Simulation summary

| Crystal | Space group | System | Method | Remark | Result |
|---|---|---|---|---|---|
| ZrMn2Zn3 | #123 | -3% biaxial strain in the (001) plane | rVV10+SOC | - | magnetic moment 0.00 μB per atom |
| RbUO3Cl | #11 | +3% uniaxial strain along [100] | PBEsol | without LO-TO splitting | highest zone-center phonon 815 cm⁻¹ |
| Ga3Al3Sb2PAs3 | #8 | -1.5% uniaxial strain along [100] | SCAN | - | computed band gap 0.88 eV |
| ordered K0.5Na0.5SrCl3 | #146 | - | LDA | - | electron effective mass 0.42 electron masses |
| C18H8N4O2 | C2/m | - | rVV10 | doubtful | hole mass (harmonic mean over directions) 1.844 m_e |
| TiNbRh6In4 | #65 | - | r2SCAN | - | volume 16.3 Å³ per atom |
| CuInSn | R-3m | - | WC | - | density of states within about 0.2 eV of the Fermi level 0.380 states/eV per atom |
| TaCo4Ga3 | #139 | - | PET-OMat-S (machine-learned potential) | without LO-TO splitting | highest zone-center phonon 246 cm⁻¹ |
| Ga4B2P5Sb | #156 | - | PET-OMat-S (machine-learned potential) | - | lowest optical phonon at the zone centre (negative if imaginary) 31.63 cm⁻¹ |
| Ca3HfRh8 | #156 | - | r2SCAN+rVV10+SOC | - | density of states within about 0.4 eV of the Fermi level 0.749 states/eV per atom |
| beta-acetonitrile (C2H3N) | #36 | at 4 GPa | HSE06+D3 | - | electron effective mass 0.93 electron masses |
| CaOF | #12 | - | HSE06 | - | elastic Debye temperature 525.8 K |